First-principles data

CsTcF8 (space group P4/nmm); r2SCAN shifted to the HSE06 gap; zero-frequency electronic refractive index 1.77; electronic contribution to the dielectric constant 3.12; refractive index at 589 nm 1.83; Δn(λ → ∞) 0.038; birefringence at 589 nm 0.026; direct absorption edge (α = 1 μm⁻¹) 3.02 eV
TiP2 (space group P4/nmm); DFT-r2SCAN; ρλ along the worst axis 53.0 ×10⁻¹⁶ Ω m²
K2Na4Co2O5 (space group P42/mnm); DFT-r2SCAN; antiferromagnetic ordering temperature 23 K; T_ord (mean field) 372 K; Curie–Weiss θ -377 K; width of the magnon spectrum 34 meV
LaSn2Sb (space group P4/mmm), 121Sb Mössbauer spectrum; r2SCAN+rVV10; isomeric shift of Sb referred to InSb -1.56 mm/s; nuclear quadrupole coupling constant of antimony -13.37 mm/s; EFG V_zz (Sb) 30.5 ×10²¹ V/m²; Sb quadrupolar asymmetry parameter η_Q 0.00